ZnMgBa (P2_1/c) was studied in DFT (r2SCAN), where its quadrupole coupling size (Mg) equals 6.43 MHz, its highest NQR line (Mg) equals 1.73 MHz, its field gradient Vzz (Zn) equals 2.03 ×10²¹ V/m², its field gradient's asymmetry (Zn) equals 0.75, its quadrupole coupling size (Zn) equals 5.98 MHz and its highest NQR line (Zn) equals 1.65 MHz.
Within DFT (r2SCAN), Rh4Pt2Sn2B (I4/mmm) (remark: metallic, and in good metals electrons carry most of the heat) is found to have a bulk over shear modulus of 3.11, a longitudinal sound speed of 4.85 km/s, a transverse sound speed of 2.30 km/s, a mean sound speed of 2.59 km/s, a Debye temperature of 314 K and a minimum lattice thermal conductivity of 0.88 W/(m K).
Cu3ZnGa (Cmcm) was studied in DFT (r2SCAN), where its electrons per atom (filled shells, Ga 4p) equals 3.0 and its band centre from the Fermi level (filled shells, Ga 4p) equals -3.67 eV.
Within DFT (r2SCAN), Ru6Ga5Ge (Cmmm) is found to have a mean Bader basin volume (Ru) of 16.0 Å³, a mean Bader basin volume (Ga) of 10.8 Å³ and a mean Bader basin volume (Ge) of 11.9 Å³.
UBa2Tl2Se6 (C2/m) was studied in r2SCAN+rVV10, where its field gradient Vzz (U) equals 2.76 ×10²¹ V/m² and its field gradient's asymmetry (U) equals 0.20.
Zn4Pt2Sc (P4_2/mnm) was studied in DFT (r2SCAN), where its volume equals 15.9 Å³ per atom.
Within r2SCAN+U, FeTiMoO6 (P42nm) is found to have an energy of formation of -2.28 eV per atom.
BeAgCl4 (I-4) was studied in r2SCAN+rVV10 shifted to the HSE06 gap, where its refractive index at long wavelengths equals 2.15, its electronic permittivity equals 4.61, its refractive index at 589 nm equals 2.49, its birefringence at long wavelengths equals 0.458, its birefringence at 589 nm equals 0.852 and its onset of direct absorption at 1 per μm equals 1.58 eV.